Task: estimate the r2SCAN+rVV10 result for WF₆ on an unpassivated rutile SnO₂(110) surface (intact molecule, surface coverage 0.78 nm^-2) (remark: partly dissociated, with a bond stretched by over 18%).
Answer: net atoms-in-molecules (Bader) charge on the adsorbate -0.24 e and E_vac(after adsorption) − E_vac(before adsorption) 0.49 eV

Q: What does r²SCAN give for a Zn atom (bonded to 4 O; 2.40 Å from the defect) at an O vacancy (charge +2; the missing O was bonded to 1 In and 3 Zn; nearest metals Zn at 2.4 Å, Zn at 2.4 Å, Zn at 2.4 Å, In at 2.6 Å and Zn at 3.1 Å) in amorphous In-Ga-Zn oxide (In:Ga:Zn = 1:1:4) (remark: not checked against measurements; a learned potential made the glass; includes a lasting rearrangement of the glass; without the cell's charged background, about 0.2 eV higher per unit of positive charge; with the core hole its sign may differ)?
A: The initial-state contribution to the Zn 1s binding energy shift from the average over Zn atoms in the defect-free film is 0.50 eV and the Zn 1s BE shift (initial state only, same atom, defective minus pristine) is 0.47 eV.

Q: What does LC-ωPBE-D3(BJ)/SMD//B3LYP-D4 with no outer waters give for the reaction of [Hf(OH)₄(H₂O)₂] with C₂H₂O₄ in water to give [Hf(C₂O₄)(OH)₂(H₂O)₃] and H₂O (ligand, in any protonation state: oxalate) (remark: not checked against measurements, and ωB97M-V/SMD's mean absolute error on binding constants is 8.1 log units)?
A: The log K at 25 °C is 15.2.

Q: What does rev-vdW-DF2//r2SCAN+rVV10 give for the reaction Hf(NEtMe)4 → Hf(NEtMe)3* + NEtMe* (dissociative adsorption) on wurtzite-structured ZnO(10-10) with no adsorbates (1.34 nm² surface cell) (remark: not checked against measurements; charge probably enters the slab's conduction band, so it's sensitive to the k-mesh and method; other bonds change too)?
A: The reaction energy relative to the separated reactants is -2.80 eV.

Q: What does PBE0-D3(BJ)/SMD//B3LYP-D4 give for the aqueous Si(OH)₃-C(SiH₃)₃ + F⁻ reaction (Si-C cleavage, SiC or SiCO cluster model) (extra explicit waters: 3, etchant: 1 M, mechanism: associative) (remark: this method missed its lab check; the change with temperature is unreliable)?
A: The log10(k_Eyring/s⁻¹) per bond at 80 °C with 1 mol/L etchant is -0.2.

Q: What does optB88-vdW//rev-vdW-DF2 give for the surface reaction Al(CH₃)₃Br(ads) + MoO₂Br(ads) → Al(CH₃)₂Br(ads) + MoO₂(CH₃)Br(ads) on Mo(110) (remark: the same calculation in rev-vdW-DF2 missed its lab check; an adsorbate has partly split; a pose with a barely broken bond is lower; the path may rise further; only an estimate, as no saddle converged; a reactant or product has no intact minimum; further bonds break past the saddle)?
A: The activation energy relative to the separately adsorbed reactants is 0.98 eV.

Task: estimate the r2SCAN with HSE06 band edges result for the point defect Ir(Ga) in beta-Ga₂O₃ (4i lattice site, nearest-neighbour shell of 6 O atoms, mean separation 2.00 Å) (remark: such peaks were too low in GaN).
Answer: PL peak position for radiative hole capture by the 0 charge state 1.71 eV

Q: What does binary-encounter-Bethe (BEB) theory on Hartree-Fock orbitals with an ωB97M-V threshold give for gaseous Ti(NMe2)2(OH) (name: bis(dimethylamido)(hydroxo)titanium) (remark: not checked against measurements; Hartree-Fock's electronic state may differ from DFT's)?
A: The total cross section for ionization by electron impact at 50 eV is 19.5 Å², the total cross section for ionization by electron impact at 70 eV is 20.9 Å², the total cross section for ionization by electron impact at 100 eV is 20.6 Å², the total cross section for ionization by electron impact at 200 eV is 16.7 Å², the total cross section for ionization by electron impact at 500 eV is 9.96 Å² and the total cross section for ionization by electron impact at 1000 eV is 6.08 Å².

Task: estimate the unimolecular rate theory on PBE0-D3(BJ) result for gaseous PtF5 (at 10 Pa with 100 Pa N₂ as the bath gas) (remark: the same calculation in ωB97M-V missed its lab check on main-group rates; spin-orbit coupling is treated only roughly).
Answer: log10 of an upper bound on the total one-step unimolecular decomposition rate in s⁻¹ at 100 °C -2.7, log10 of an upper bound on the total one-step unimolecular decomposition rate in s⁻¹ at 200 °C 0.4, log10 of an upper bound on the total one-step unimolecular decomposition rate in s⁻¹ at 300 °C 2.3, log10 of an upper bound on the total one-step unimolecular decomposition rate in s⁻¹ at 400 °C 3.5 and temperature at which the maximum estimate of the total one-step unimolecular dissociation rate reaches 0.01 s⁻¹ 120 °C

Task: estimate the r2SCAN ΔSCF on r2SCAN+rVV10 geometries result for an N atom (bonded to 2 C and P; one of 3 alike) of gaseous tris(dimethylamino)phosphine (P(NMe2)3) (one molecule in free space).
Answer: N 1s binding energy (referenced to the vacuum level, calibrated to one measured line) 403.95 eV, N 1s chemical shift referenced to the nitrogen atom bonded to 3 H in the free NH₃ molecule -1.57 eV, N 1s initial-state shift vs. N bound to 3 H in NH₃(g) 0.35 eV and N 1s BE shift due to final-state effects, referenced to N with 3 bonded H neighbors in NH₃ vapor -1.92 eV

Q: What does harmonic transition-state theory on RPBE//rev-vdW-DF2 give for SiHF₃* dissociation to SiF₃* and H* on NiSi(010) with mixed Ni/Si termination (indexed with b < a < c) (remark: the reactant is unbound in this method, so this means little)?
A: The log10(k1/s⁻¹), forward step, T = 200 °C is 13.0, the log10(k1/s⁻¹), forward step, T = 300 °C is 13.1 and the log10(k1/s⁻¹), forward step, T = 400 °C is 13.1.

Q: What does r2SCAN+rVV10 with HSE06 band edges + a polaron self-interaction correction give for the point defect Pᵢ in zinc telluride (ZnTe) (at the chemical-potential limit giving the lowest formation energy, Δμ(P) = 0 eV (elemental reference)) (remark: a lower state may be missing; not checked against measurements)?
A: The formation energy in the 0 charge state with the Fermi level at the valence band maximum is 2.98 eV.